First-principles data

Hf₆CuAs₂ [P31m], V_Hf⁰ (11-fold site), 27 atoms per supercell, pure elements as reference / DFT-HSE06 (remark: doubtful: it includes the strain energy of another functional's geometry) / defect formation enthalpy ΔH_f 3.14 eV
B₂S₂O₉, V_O⁰ (site 5 of 5) in a sheet, 52 atoms per supercell, pure elements as reference / DFT-r2SCAN (remark: doubtful: it includes the strain energy of another functional's geometry) / defect formation enthalpy ΔH_f 1.91 eV